[r²SCAN] amorphous Ga-Zn-O with Ga:Zn = 1:1, O atom (bonded to 4 Zn; 2.77 Å from the defect) at interstitial H (charge +1; as a hydroxyl; nearest metals Ga at 2.3 Å, Zn at 2.3 Å, Ga at 2.4 Å, Ga at 2.6 Å and Zn at 2.8 Å) (remark: not checked against measurements; a learned potential made the glass; without the cell's charged background, about 0.2 eV higher per unit of positive charge; with the core hole its sign may differ): initial-state O 1s core-level shift (CLS) from the mean O binding energy in the defect-free film = 0.18 eV, O 1s binding energy shift in the initial-state approximation, relative to the same atom without the defect = 0.06 eV
[PBE0-D3(BJ)] gaseous AsH2(NMe2): shortest As–H bond distance between the central atom and a ligand = 1.521 Å, longest As-H bond length, centre to ligand = 1.542 Å, As-N bond length (central atom to ligand) = 1.851 Å, intrinsic atomic orbital (IAO) charge of the central As atom = 0.36 e, atoms-in-molecules (AIM) charge of the central As atom = 1.05 e
[r²SCAN+rVV10] Cu2O(100) with 5.6 bridging OH per nm² (a model of copper's native oxide), MoCl5 adsorbed on a full inhibitor layer of butylphosphonic acid (bound by BuPO3H2 + OH* → PC4H10O3* + H2O; 5.6 per nm²), 1.43 nm² cell (remark: the adsorbed precursor is ionized, so this holds only at about one per cell): d_min(Cl_molecule–H_inhibitor) = 2.71 Å, Mo height of the precursor above the pristine layer's top heavy atom = 2.7 Å, net Bader charge of the adsorbed molecule = -0.44 e
[binary-encounter-Bethe (BEB) theory on Hartree-Fock orbitals with an ωB97M-V threshold] gaseous FeO2, name: iron dioxide (remark: not checked against measurements; its ionization threshold is unsure; Hartree-Fock's electronic state may differ from DFT's; a ground state's spin is unsure): Maxwell-averaged electron ionisation rate coefficient ⟨σv⟩ at Te = 2 eV = 8.4e-17 m³/s, Maxwell-averaged electron ionisation rate coefficient ⟨σv⟩ at Te = 3 eV = 8e-16 m³/s, Maxwell-averaged electron ionisation rate coefficient ⟨σv⟩ at Te = 5 eV = 5.8e-15 m³/s, Maxwell-averaged electron ionisation rate coefficient ⟨σv⟩ at Te = 10 eV = 3.3e-14 m³/s
[r²SCAN] InGaZnO4 [P2/m, monoclinic], zinc–vacancy defect pair (Zn_Ga–V_O), ordered rows of gallium and zinc, defect charge +1, at the oxygen position 1.88 to 2.15 Å from 2 Ga and 1.97 Å from 2 Zn (remark: such values missed their lab check, which had only other elements): Zn 2p XPS binding energy shift from the pristine host (initial-state approximation, one atom 1.1 Å away from the defect center) = 1.00 eV, Ga 2p XPS binding energy shift from the pristine host (initial-state approximation, one atom 2.7 Å away from the defect center) = 0.66 eV, initial-state Zn 2p core-level binding-energy shift relative to the perfect crystal, averaged over 2 atoms 2.9 Å from the defect center = 1.35 eV, Zn 2p XPS binding energy shift from the pristine host (initial-state approximation, one atom 3.3 Å away from the defect center) = 0.27 eV, Zn 2p XPS binding energy shift from the pristine host (initial-state approximation, one atom 3.4 Å away from the defect center) = 0.28 eV, initial-state Zn 2p core-level binding-energy shift relative to the perfect crystal, averaged over 2 atoms 4.1 Å from the defect center = 0.12 eV
[ωB97M-V//ωB97X-D3(BJ)] gas-phase dissociation Hf(NMe2)3(OiPr)⁻ → Hf(NMe2)3 + OiPr⁻ (remark: not checked against measurements; the ion is at best metastable): dissociation energy at 0 K = 3.01 eV
[r²SCAN + T-matrix and Boltzmann transport] c-In2O3, beryllium atom occupying an indium lattice site, In site with C2 symmetry, -1 charge state, Be off-center, free-carrier scattering neglected (remark: this method missed its lab check on dopants that give free carriers; the defect's scattering is probably a little low): lattice thermal conductivity κL (300 K, 1e17 defects/cm³) = 13.4 W/(m K), lattice component of the thermal conductivity at room temperature with 1 × 10¹⁸ defects per cm³ = 13.4 W/(m K), lattice thermal conductivity κl (300 K, 1e19 defects/cm³) = 13.1 W/(m K), lattice thermal conductivity at room temperature for a defect concentration of 1 × 10²⁰ cm⁻³ = 11.3 W/(m K), kL (300 K, defect conc. 1e21 cm⁻³) = 6.75 W/(m K)
[optB88-vdW//rev-vdW-DF2] I transfer from adsorbed cyclo[C(CH2CH3)(SiI3)CHCHCHCH] to the Si-terminated IrSi(011) surface (indexed with b < a < c) to form adsorbed cyclo[C(CH2CH3)(SiI2)CHCHCHCH] (remark: not checked against measurements): reaction energy with each species adsorbed separately = -2.14 eV
[r²SCAN+rVV10] vacuum-separated HfO2 (110) slab containing 5 cation planes and constructed from the cubic structure (space group Fm-3m), no adsorbates, symmetry imposed (remark: not checked against measurements; keeps its phase only while its symmetry is held): average Bader charge per cation in cation layer 1 from each surface, both sides averaged = 2.61 e, average Bader charge per cation in cation layer 2 from each surface, both sides averaged = 2.69 e, average Bader charge per cation in cation layer 3 from each surface, both sides averaged = 2.70 e
[RPBE//rev-vdW-DF2] MoOCl4 adsorbed on Si-terminated tetragonal MoSi2(112) precovered with 16.9 Si per nm², 1.24 nm² cell (remark: the same calculation in rev-vdW-DF2 missed its lab check on clean surfaces; the surface itself rearranges; the layer rearranges into a lower form than its reference; it may split as it lands; the layer has a lower arrangement that the search missed): change in adsorption energy relative to the clean surface (positive = weaker binding) = 0.41 eV
[B2GP-PLYP-D3(BJ)//ωB97X-D3(BJ)] gas-phase dissociative electron attachment e⁻ + Mo(PhEt)2 → Mo(PhEt)⁻ + PhEt, PhEt: ethylbenzene (remark: not checked against measurements): thermochemical threshold at 0 K = 3.39 eV
[ωB97M-V//r²SCAN+rVV10] amorphous Si3N4 with 4.3 NH2 and 4.3 NH per 100 Å² of surface, reaction Ru(dmbd)(CO)3 → RuC9H10O3(NH2)* (in which the surface's Si-N bond parts, with what it took from the surface in brackets; Ru(dmbd)(CO)3 = tricarbonyl(2,3-dimethylbutadiene)ruthenium) at a full inhibitor layer of acetic acid (bound by AcOH + NH2* → C2H3O2* + NH3; 4.3 per nm²), 1.16 nm² periodic slab model (remark: not checked against measurements; its edge-sharing tetrahedra may be unusually reactive; one patch of a glass that a learned potential made; the slab has a lower form): ΔE‡ relative to the separated reactants = 0.97 eV, activation energy from the adsorbed state = 1.76 eV, TS energy on the inhibited surface relative to that on the uninhibited surface, each at its best site = -0.10 eV, adsorbed-product state energy with respect to the isolated reactants = -0.52 eV
[binary-encounter-Bethe (BEB) theory on Hartree-Fock orbitals with an ωB97M-V threshold] gaseous TaBr5, name: tantalum pentabromide (remark: not checked against measurements; Hartree-Fock's electronic state may differ from DFT's): Maxwell-averaged electron ionisation rate coefficient ⟨σv⟩ at Te = 2 eV = 5.8e-16 m³/s, Maxwell-averaged electron ionisation rate coefficient ⟨σv⟩ at Te = 3 eV = 5.2e-15 m³/s, Maxwell-averaged electron ionisation rate coefficient ⟨σv⟩ at Te = 5 eV = 3.5e-14 m³/s, Maxwell-averaged electron ionisation rate coefficient ⟨σv⟩ at Te = 10 eV = 1.7e-13 m³/s
[r²SCAN-D4//ωB97X-D3(BJ)] SnCl2⁻ + H dissociation channel of electron attachment to an isolated SnHCl2 molecule (remark: not checked against measurements): thermochemical threshold at 0 K = -0.53 eV
[r²SCAN+rVV10] one magnesium atom on an unsupported GaSe monolayer with one selenium vacancy on the upper side (remark: this method missed its lab check): adsorption energy at the most stable site, relative to the isolated atom (positive = bound) = 2.22 eV, transition-state energy for penetration relative to the free atom = -0.24 eV, ΔE at the most stable site vs. bulk Mg = -0.41 eV, transition-state energy for passing through the sheet, relative to bulk Mg = 1.57 eV, energy at the global minimum site vs. adatom on the pristine sheet = -2.09 eV, energy of the penetration transition state referenced to the adatom on the pristine sheet = -0.11 eV
[r²SCAN] RhAl [Pm-3m], free-standing 0.58 nm diameter [100] nanowire, 6 atoms per repeat, as Al3Rh3 (remark: not checked against measurements): per-atom excess energy E_exc vs. bulk (0 K) = 1.425 eV per atom, excess energy per unit nominal surface area at 0 K = 2.52 J/m^2